| crystal | symmetry | system | theory | maximum local spin moment [μ_B] |
|---|---|---|---|---|
| ZnVO₃(010) surface | Cmcm | t_film = 10.2 Å | DFT-HSE06 | 0.788 |